First-principles data

1. Pca2_1 Hf<sub>0.5</sub>Zr<sub>0.5</sub>O<sub>2</sub> (101) slab in vacuum (4 cation layers), P ∥ c, alternating Hf/Zr planes, unpassivated: r²SCAN+rVV10 (remark: not checked against measurements) cation Bader charge averaged over cation layer 1 (layer 1 at the positive polar face) 2.57 e, cation Bader charge averaged over cation layer 2 (layer 1 at the positive polar face) 2.65 e, cation Bader charge averaged over cation layer 3 (layer 1 at the positive polar face) 2.66 e, cation Bader charge averaged over cation layer 4 (layer 1 at the positive polar face) 2.58 e